With r²SCAN, we obtain for tetragonal B₂AsN (P-4m2) (under biaxial strain of +1.5% in the (001) plane) an E_strain of 5.855 meV per atom and an average in-plane stress (σ_xx + σ_yy)/2 (tensile > 0) of 6.394 GPa. Calculations on BaTeI (Immm) with r²SCAN yield a calculated energy band gap of 1.20 eV. Calculations on trigonal TiSi₄C₅ (P3m1) with r²SCAN yield a formation enthalpy of -0.29 eV per atom. With r²SCAN+D3(BJ), we obtain for orthorhombic bismuth gallium telluride (BiGaTe₃) (Cmc2₁) an average volume per atom of 34.8 Å3/atom. Calculations on MgCdSi2SbP3 (P1) with r²SCAN yield an average high-frequency dielectric constant of 9.835 and a directionally averaged long-wavelength refractive index of 3.136. Calculations on isokite (MgCaPO₄F) (+1.12% shear, axes [100] and [010]) with HSE06 yield a calculated energy band gap of 7.70 eV. With r²SCAN+SOC, we obtain for orthorhombic IrCoRu₂Mo₂Si₆ (Fmm2) a calculated energy band gap of 0.00 eV. Calculations on orthorhombic Ga₂AlAg₃Au₃Y₃ (Imm2) with vdW-DF-C09 (remark: doubtful: it includes the strain energy of another functional's geometry) yield a formation enthalpy of -0.57 eV per atom. Calculations on tetragonal Ta₅V intermetallic (P4/mmm) with HISS (remark: without LO-TO splitting) yield a maximum zone-center phonon frequency (no LO-TO splitting) of 234 cm^-1. With TASK, we obtain for wurtzite BP a calculated energy band gap of 1.29 eV. Experiment gives BP (zincblende, F-43m) a band gap of 2.1 eV (300 K). With PBEsol, we obtain for tetragonal scandium hafnium nitride (ScHf₄N₄) (I4/m) a calculated energy band gap of 0.00 eV. With PET-OMat-S (machine-learned potential), we obtain for cubic CuIn₄ intermetallic (Pm-3m) an average volume per atom of 27.2 Å3/atom. With r²SCAN+SOC, we obtain for orthorhombic HfSeH₂ (Pmn2₁) (+2% uniaxial deformation along [100]) an average volume per atom of 12.1 Å3/atom. Calculations on trigonal Ti₂Hf₂CN₃ (P3m1) with r²SCAN yield a formation enthalpy of -1.55 eV per atom. Calculations on tetragonal tin cadmium mercury selenide (SnCd₂Hg₂Se₅) (I-4m2) with AK13 yield an electron effective mass m* of 0.24 m_e. With rVV10, we obtain for ZrSn2S4Se2 (P3m1) (at 3 GPa) (remark: without LO-TO splitting) a maximum zone-center phonon frequency (no LO-TO splitting) of 334 cm^-1.